Simulation summary

Formula  Space group  Theory  Average volume per atom [Å^3/atom]
Cl3CuMg  R-3c  r2SCAN meta-GGA  20.3
NbRbS2Se  Cc  r2SCAN+rVV10  27.0